Calculated properties

HSE06@PBE gives monoclinic Ba4P2FCl [C2/m] (+1% biaxial strain parallel to (010), zero out-of-plane strain) a computed min. direct gap of 1.833 eV. rev-vdW-DF2 predicts that tetragonal PtNi2 [I4/mmm] has a mean density of states in a window of roughly ±0.2 eV centred on EF of 1.592 states/eV per atom, a DOS spin polarization near EF of -65.35 % and a max. atomic spin moment ms of 0.668 μB. PET-MAD-S 1.6 (machine-learned potential) gives monoclinic NbTi3O8 [C2/m] (-2.4% isotropic strain within the (001) plane) a mean atomic volume of 10.6 Å^3/atom. Experiment gives CdTe (F-43m) at ambient pressure an electron mass of 0.096 m_e (298 K, density-of-states). PBEsol gives zinc-blende CdTe [F-43m] (at 2 GPa) an electron effective mass of 0.06 m_0.